DFT results

Task: estimate the SevenNet-0 (machine-learned potential) result for tetragonal CuIn (I4/m) (remark: doubtful: it relaxed to a cell whose proportions differ from the given one's by over 8%).
Answer: average volume per atom 19 Å³/atom

Q: What does vdW-DF3-opt1 give for Sb replacing Si (SbSi) in tetragonal Ga2SiS (I-42d) (25% Sb)?
A: The theoretical widest gap in the density of states around EF is 0.857 eV and the theoretical energy of the lowest unoccupied state relative to the highest occupied state is 0.000 eV.

Task: estimate the DFT-r2SCAN result for orthorhombic Zn6S5Se (C222).
Answer: formation energy -1.0 eV atom⁻¹

Q: What does BLYP give for the (11-20) surface of PdNiF2 (R-3m) (8.6 Å film)?
A: The vacuum work function is 4.0 eV.

Q: What does PET-OMat-S (machine-learned potential) give for the (110) surface of Ca2LaCu4Ga2 (C2/m) (7.8 Å film)?
A: The γ_surf is 0.9 J m⁻².

Q: What does MS-B86bl give for vanadium replacing W (next to 6 S) in hexagonal WMoS2Se2 (P-6m2) (1 in 6) (remark: doubtful: it includes the strain energy of another functional's geometry)?
A: The ΔE_sub is -0.3 eV.

Task: estimate the DFT-PBEsol result for Si replacing Co (SiCo) in tetragonal Co2B (I4/mcm) (6.25% Si).
Answer: unit-cell edge length a 4.931 angstrom, lattice parameter c 4.144 angstrom, mean distance between the dopant and its 15 nearest neighbours 2.442 angstrom and relative change in volume per atom 0.214 %

Q: What does PBEsol+DMFT give for Mn replacing Sc (MnSc) (14-fold site) in orthorhombic Sc5Ge3 (Fmmm) (1 in 20)?
A: The largest persistent d-electron local moment in the paramagnet is 3.495 μB and the largest instantaneous d-shell magnetic moment is 3.640 μB.

Q: What does DFT-HSE06 give for monoclinic K4CuAgSb2 (C2/m)?
A: The theoretical bandgap is 1.7 eV.

Task: estimate the DFT (LDA) result for As replacing Te (AsTe) (next to 1 Hg and 3 Zn) in monoclinic HgZnSTe (P2) (1 in 6) (remark: doubtful: it includes the strain energy of another functional's geometry).
Answer: ΔE_sub 0.7 eV

Task: estimate the DFT-PBEsol result for a 2D slab of CdI2-type SiS2 (1 layer).
Answer: effective mass of electrons 0.26 mₑ

Q: What does GW (G0W0 from r²SCAN) give for monoclinic SrSiF (C2/m)?
A: The theoretical bandgap is 1.1 eV.